Simulation summary

Q: What does r²SCAN+D3(BJ) give for rhombohedral arsenic?
A: The elastic constant C44 is 42.77 GPa and the Poisson's ratio (Hill average) is 0.207.
Measurements on it find a C44 of 22.5 GPa (trigonal, single crystal, 298 K).

Task: estimate the MACE-MPA-0+D3(BJ) (machine-learned potential) result for MoSeTe (R3m, no. 160).
Answer: elastic constant C44 14.02 GPa and Poisson's ratio (Hill average) 0.283